crystal; case; theory; remark; result
hydroxylated α-cristobalite SiO2(101) (4.9 OH/nm², single silanols); etch step (*O)3SiF + CH3F(g) → (*O)2SiF2 + *OCH3 (CH3F breaking the Si-O back bond), 1.63 nm² slab model; r2SCAN+rVV10; charges from the smooth valence density; "Bader charge of the reacting Si atom at the transition state 3.28 e; Bader charge of the reacting O atom at the transition state -1.49 e; Bader charge of the reacting C atom at the transition state 0.05 e; Bader charge of the reacting F atom at the transition state -0.77 e"
a-Si3N4 with 4.3 NH2/nm² and 4.3 NH/nm²; "reaction Ru(chd)(CO)3 → RuC9H8O3(NH2)* (in which the surface's Si-N bond parts, with what it took from the surface in brackets; Ru(chd)(CO)3 = tricarbonyl(1,3-cyclohexadiene)ruthenium) at a full inhibitor layer of acetic acid (bound by AcOH + NH2* → C2H3O2* + NH3; 4.3 per nm²), less one molecule per cell,, slab cell with a surface area of 1.16 nm²"; r2SCAN+rVV10; "one patch of a glass that a learned potential made; the slab has a lower form"; "Bader charge of the reacting Si atom at the transition state 3.17 e; Bader charge of the reacting N atom at the transition state -1.65 e; Bader charge of the reacting C atom at the transition state 1.00 e; Bader charge of the reacting O atom at the transition state -1.29 e"